First-principles data

crystal, functional, remark, d(Ir–F) at the transition state for the bond being cleaved [Å], F-H separation at the saddle point for the nascent bond [Å], magnitude of the TS imaginary frequency with the slab atoms held fixed [cm^-1], net Bader charge on the adsorbate in the activated complex [e], ZPVE correction to the forward barrier height [eV]
*IrF6 + *H → *IrF5 + *HF on Ir(111), rev-vdW-DF2, "the saddle is only one stage's, and another may be higher; DFT didn't follow the whole path", 2.13, 1.30, 833, -1.05, -0.08